Simulation summary

compound, system, theory, remark, result
amorphous Hf2Si2O5N2 network, "reaction Hf-O + H2 → Hf-H + H-O of one molecule with one Hf-O bond, at one 2.17 Å bond picked as typical, with the attacked Hf bonded to 6 O and 1 N, and the leaving O to 1 Si and 2 Hf at angles of 98° and 121° to the bond", transition-state theory on r2SCAN+rVV10, not checked against measurements; a learned potential made the glass; other bonds change too; the search is unsure in glasses with a metal; the attacked bond doesn't fully break; no tunnelling or back reaction, "log10 of the rate per bond in s⁻¹ (in equilibrium with the gas at 1 bar, 400 °C) -8.1; log10 of the rate per bond in s⁻¹ (in equilibrium with the gas at 1 bar, 900 °C) -2.0"
amorphous InGaZnO4 network, "reaction Ga-O + CH3OH → Ga-OCH3 + H-O of one molecule with one Ga-O bond, at one 1.84 Å bond picked for a low transition state, with the attacked Ga bonded to 4 O, and the leaving O to 3 Ga at angles of 114° and 152° to the bond", transition-state theory on r2SCAN+rVV10, not checked against measurements; a learned potential made the glass; other bonds change too; may be several orders of magnitude too high; the search is unsure in glasses with a metal; the attacked bond doesn't fully break; a higher saddle may lie on the way; no tunnelling or back reaction, "log10 of the rate per bond in s⁻¹ (in equilibrium with the gas at 1 bar, 25 °C) -11.1"
amorphous CaMgSi2O6 network, "reaction Ca-O + NH3 → Ca-NH2 + H-O of one molecule with one Ca-O bond, at one 2.31 Å bond picked for a low transition state and for a low product, with the attacked Ca bonded to 6 O, and the leaving O to 1 Si and 2 Ca at angles of 108° and 132° to the bond", transition-state theory on r2SCAN+rVV10, not checked against measurements; a learned potential made the glass; other bonds change too; may be several orders of magnitude too high; the search is unsure in glasses with a metal; the attacked bond doesn't fully break; no tunnelling or back reaction, "log10 of the rate per bond in s⁻¹ (in equilibrium with the gas at 1 bar, 25 °C) -6.0"
amorphous Ta3N5, "reaction Ta-N + NH3 → Ta-NH2 + H-N of one molecule with one Ta-N bond, at one 1.97 Å bond picked for a low transition state, with the attacked Ta bonded to 5 N, and the leaving N to 3 Ta at angles of 100° and 135° to the bond", transition-state theory on r2SCAN+rVV10, not checked against measurements; a learned potential made the glass; other bonds change too; the search is unsure in glasses with a metal; the attacked bond doesn't fully break; no tunnelling or back reaction, "log10 of the rate per bond in s⁻¹ (in equilibrium with the gas at 1 bar, 400 °C) 1.9; log10 of the rate per bond in s⁻¹ (in equilibrium with the gas at 1 bar, 900 °C) 3.2"
amorphous Ga2O3 network, "reaction Ga-O + H2 → Ga-H + H-O of one molecule with one Ga-O bond, at one 1.79 Å bond picked for a low transition state, with the attacked Ga bonded to 4 O, and the leaving O to 2 Ga at an angle of 103° to the bond", transition-state theory on r2SCAN+rVV10, not checked against measurements; a learned potential made the glass; other bonds change too; may be several orders of magnitude too high; the search is unsure in glasses with a metal; reducing the cations instead may be far more favourable; includes a lasting rearrangement of the glass; no tunnelling or back reaction, "log10 of the rate per bond in s⁻¹ (in equilibrium with the gas at 1 bar, 25 °C) -1.1"